First-principles data

Within DFT-r2SCAN, a Zn atom (bonded to 4 O; 3.64 Å from the defect) at interstitial H (charge +1; as a hydroxyl; nearest metals Zn at 2.3 Å, Zn at 2.5 Å, In at 2.6 Å, In at 2.9 Å and Zn at 2.9 Å) in a-InZnO (In:Zn = 1:3) (remark: such values missed their lab check; a learned potential made the glass; includes a lasting rearrangement of the glass) is found to have a ⁶⁷Zn quadrupolar coupling constant C_Q of 16.9 MHz and an EFG asymmetry parameter η of 0.73.

A Zn atom (bonded to 4 O at 1.97 to 2.00 Å) in a-InZnO (In:Zn = 1:5) (melt-quench model no. 3, without defects) was studied in r2SCAN with semicore states (remark: such values missed their lab check; a learned potential made the glass), where its ⁶⁷Zn quadrupolar coupling constant C_Q equals 5.5 MHz.

Within DFT-r2SCAN, a Zn atom (bonded to 4 O; 3.37 Å from the defect) at an O vacancy (charge 0; the missing O was bonded to 1 Ga and 3 Zn; nearest metals Zn at 1.4 Å, Ga at 1.7 Å, Zn at 1.9 Å, Zn at 2.4 Å and Zn at 3.4 Å) in a-GaZnO (Ga:Zn = 1:2) (remark: such values missed their lab check; a learned potential made the glass) is found to have a ⁶⁷Zn quadrupolar coupling constant C_Q of -13.4 MHz and an EFG asymmetry parameter η of 0.74.

A Zn atom (bonded to 4 O; 2.78 Å from the defect) at interstitial H (charge -1; as a hydroxyl; nearest metals Zn at 2.2 Å, In at 2.4 Å, In at 2.6 Å, Zn at 2.7 Å and Zn at 2.8 Å) in amorphous indium gallium zinc oxide with an atomic ratio of In:Ga:Zn = 2:1:3 was studied in LAK on r2SCAN geometries (remark: such values missed their lab check; a learned potential made the glass; it may ionize in a larger cell; metals trap two of the electrons, and in HSE06 such forms are almost never as stable as charge +1), where its ⁶⁷Zn quadrupolar coupling constant C_Q equals 27.1 MHz.

A Zn atom (bonded to 4 O; 3.31 Å from the defect) at an O vacancy holding two H (charge +2; as one H on metal and a hydroxyl; the missing O was bonded to 4 Zn; nearest metals Zn at 1.9 Å, Zn at 1.9 Å, Zn at 2.0 Å, Zn at 2.0 Å and Ga at 3.6 Å) in amorphous indium gallium zinc oxide with an atomic ratio of In:Ga:Zn = 5:1:6 was studied in LAK on r2SCAN geometries (remark: such values missed their lab check; a learned potential made the glass), where its ⁶⁷Zn quadrupolar coupling constant C_Q equals 23.0 MHz.

Within DFT-r2SCAN, a Zn atom (bonded to 4 O; 3.52 Å from the defect) at interstitial H (charge -1; as H on metal; nearest metals Zn at 1.7 Å, Zn at 1.7 Å, Zn at 2.6 Å, Zn at 2.7 Å and Zn at 2.9 Å) in a-InZnO (In:Zn = 1:2) (remark: such values missed their lab check; a learned potential made the glass; usually not the lowest form at this charge; includes a lasting rearrangement of the glass) is found to have a ⁶⁷Zn quadrupolar coupling constant C_Q of 24.8 MHz and an EFG asymmetry parameter η of 0.32.

A Zn atom (bonded to 4 O and 1 H; to 4 O without the defect; 1.96 Å from the defect) at an O vacancy holding one H (charge +1; as H on metal; the missing O was bonded to 2 In, 1 Ga and 1 Zn; nearest metals Ga at 1.9 Å, Zn at 2.1 Å, In at 2.3 Å, In at 2.7 Å and In at 3.2 Å) in amorphous indium gallium zinc oxide with an atomic ratio of In:Ga:Zn = 3:2:1 was studied in HSE06 on r2SCAN geometries (remark: such values missed their lab check; a learned potential made the glass), where its ⁶⁷Zn quadrupolar coupling constant C_Q equals 20.9 MHz.

A Zn atom (bonded to 4 O at 1.91 to 2.10 Å) in amorphous Ga-Zn oxide (Ga:Zn = 1:5) (defect-free, quenched sample 6) was studied in r2SCAN with semicore states (remark: such values missed their lab check; a learned potential made the glass), where its ⁶⁷Zn quadrupolar coupling constant C_Q equals 20.0 MHz.

A Zn atom (bonded to 4 O; 2.72 Å from the defect) at an O vacancy with one H 3.7 Å away (charge -1; as H on metal; the missing O was bonded to 1 In, 1 Ga and 2 Zn; the metals nearest to the vacant site are Ga at 1.2 Å, Ga at 1.7 Å, Ga at 2.8 Å, Zn at 3.0 Å and In at 3.3 Å) in amorphous InGaZnO$_4$ generated with a cooling rate of 3 K/ps was studied in DFT-r2SCAN (remark: such values missed their lab check; a learned potential made the glass; it may ionize in a larger cell; metals trap two of the electrons, and in HSE06 such forms are almost never as stable as charge +1; the sign means little, as η is near 1), where its ⁶⁷Zn quadrupolar coupling constant C_Q equals 19.5 MHz and its EFG asymmetry parameter η equals 0.94.

Within DFT-r2SCAN, a Zn atom (bonded to 4 O; 2.85 Å from the defect) at interstitial H (charge -1; as a hydroxyl; nearest metals In at 2.2 Å, Zn at 2.3 Å, Zn at 2.3 Å, Zn at 2.5 Å and Zn at 2.8 Å) in a-InZnO (In:Zn = 1:1) (remark: such values missed their lab check; a learned potential made the glass; it may ionize in a larger cell; metals trap two of the electrons, and in HSE06 such forms are almost never as stable as charge +1) is found to have a ⁶⁷Zn quadrupolar coupling constant C_Q of 21.2 MHz and an EFG asymmetry parameter η of 0.16.

Within r2SCAN with semicore states, a Zn atom (bonded to 6 O at 1.93 to 2.41 Å) in a-GaZnO (Ga:Zn = 5:1) (melt-quench model no. 3, without defects) (remark: such values missed their lab check; a learned potential made the glass) is found to have a ⁶⁷Zn quadrupolar coupling constant C_Q of -22.5 MHz.

Within DFT-r2SCAN, a Zn atom (neighbours O at 1.90, 2.03 and 2.06 Å; H at 1.70 Å; nearest metal Zn at 2.83 Å; 1.7 Å from the defect) at two interstitial H from a split H2 (charge 0; as one H on metal and a hydroxyl; the metals nearest to either H are Zn at 1.7 Å, In at 2.1 Å, In at 2.6 Å, In at 2.8 Å and In at 2.9 Å) in a-InZnO (In:Zn = 2:1) (remark: such values missed their lab check; a learned potential made the glass) is found to have a ⁶⁷Zn quadrupolar coupling constant C_Q of -21.9 MHz and an EFG asymmetry parameter η of 0.30.